## Sc<sub>2</sub>ZrAg (P4/mmm)
r2SCAN results
total magnetic moment per atom: 0.00 μB/atom

## Pd<sub>5</sub>B (P2<sub>1</sub>/c)
revTPSS results
total magnetic moment per atom: 0.00 μB/atom

## Ag<sub>16</sub>Cd<sub>7</sub>Ge<sub>8</sub>WTe<sub>8</sub>Se<sub>24</sub> (P1)
r²SCAN+rVV10 results
total magnetic moment per atom: 0.00 μB/atom

## Fe3Al (R-3m)
r2SCAN results
total magnetic moment per atom: 1.81 μB/atom
lab value: Fe3Al (Fm-3m): saturation moment per atom 1.3 μB

## Bi<sub>4</sub>GeS<sub>7</sub> (C2/m)
vdW-DF-cx results
total magnetic moment per atom: 0.00 μB/atom

## Rb<sub>2</sub>Cd<sub>2</sub>TeO<sub>6</sub> (C2/m)
r2SCAN results
total magnetic moment per atom: 0.00 μB/atom

## BiInTe (P-3m1)
r2SCAN results
total magnetic moment per atom: 0.00 μB/atom

## Hg8Zn3RhSe12 (P1)
r²SCAN+rVV10 results
total magnetic moment per atom: 0.00 μB/atom